DFT results

crystal	space group	system	theory	remark	ΔEf [eV atom⁻¹]	observed
Ga5InN6	C2/m	-	DFT (LDA)	doubtful: it includes the strain energy of another functional's geometry	-0.26	-
ordered MgCl₁.₅Br₀.₅	P3m1	-	PBE+D4	-	-1.97	-
Na₂SiMoO₆	R3̄	-	LAK	doubtful: it includes the strain energy of another functional's geometry	-2.37	-
RuZrSr₂O₆	C2/m	-	WC	doubtful: it includes the strain energy of another functional's geometry	-2.85	-
Sn₂Si₇C	P1	-	SevenNet-l3i5 (machine-learned potential)	doubtful: it relaxed to a cell whose proportions differ from the given one's by over 8%	0.24	-
ordered CdS₀.₂Te₀.₈	R3m	-	PET-MAD-S 1.6 (machine-learned potential)	-	-0.60	-
BiAg₂SrP	I4mm	-	DFT-r2SCAN	-	-0.38	-
AgCuSn	I4mm	-	DFT-PBE	-	0.09	-
NbTaS₅	I4mm	-	DFT-PBE	-	-0.52	-
NbTiBa₂O₆	P3̄m1	-	DFT-PBEsol	-	-2.93	-
delta′-NbN	P63/mmc	started as NiAs type	MACE-MPA-0 (machine-learned potential)	-	-1.00	NbN (phase not stated): formation enthalpy -59 kcal/mol (298 K)
ordered GaP₀.₅Sb₀.₅	P3m1	-	PET-MAD-S 1.6 (machine-learned potential)	-	-0.28	-